With r2SCAN molecular dynamics, we obtain for one impact of a neutral 5 eV Cl atom on (2×1)-reconstructed silicon (100) surface with one fluorine atom bonded to each dimer atom (incident along the normal, on a line that passes 1.31 Å from Si 2.5 Å below the top and 0.63 Å from Si 3.9 Å below the top, slab at 0 K, depths below the host's highest atom, negative above it) (remark: one trajectory, not a mean) a nearest-neighbor distance of the projectile at t = 292.5 fs of 2.12 angstrom.
Calculations on one impact of a neutral 6.8 eV Xe atom on clean Pt(111) (projectile launched 45° from the normal, aimed to miss one top-layer platinum atom by 1.34 Å and another by 1.03 Å, 0 K substrate, depths taken from the highest host atom, negative above it) with r2SCAN molecular dynamics (remark: one trajectory, not a mean) yield a nearest-neighbor distance of the projectile at t = 1.3 fs of 4.43 angstrom, a nearest-neighbor distance of the projectile at t = 24 fs of 3.88 angstrom, a nearest-neighbor distance of the projectile at t = 44.4 fs of 3.42 angstrom, a nearest-neighbor distance of the projectile at t = 64.8 fs of 3.04 angstrom, a nearest-neighbor distance of the projectile at t = 85.5 fs of 2.77 angstrom and a nearest-neighbor distance of the projectile at t = 107.4 fs of 2.54 angstrom.
With r2SCAN molecular dynamics, we obtain for one impact of a neutral 8 eV He atom on clean W(100) (θ = 0° from the surface normal, impact parameter b = 0.70 Å (W, top layer) and 1.57 Å (W, depth 1.5 Å), T_slab = 0 K, depth = 0 at the topmost host atom, negative above) (remark: one trajectory, not a mean) a nearest-neighbor distance of the projectile at t = 19.9 fs of 2.02 angstrom, a nearest-neighbor distance of the projectile at t = 23.6 fs of 2.35 angstrom, a nearest-neighbor distance of the projectile at t = 30.6 fs of 2.52 angstrom, a nearest-neighbor distance of the projectile at t = 37.5 fs of 3.28 angstrom, a nearest-neighbor distance of the projectile at t = 44.3 fs of 3.61 angstrom and a nearest-neighbor distance of the projectile at t = 51.1 fs of 3.93 angstrom.